Computed values

At the r2SCAN+rVV10 level, Bi in #12 shows a second-order elastic constant C44 of 5.2 GPa, a second-order elastic constant C55 of 14.4 GPa, a second-order elastic constant C66 of 6.4 GPa, a second-order elastic constant C15 of 8.7 GPa, a second-order elastic constant C25 of -10.7 GPa and a second-order elastic constant C35 of -22.6 GPa. At the r2SCAN level, La₄Pt₃Cu in #6 shows a spectral width of the indefinite-permittivity range of 0.00 eV and an average interband dielectric loss factor ε″ over the 800–2500 nm band of 36.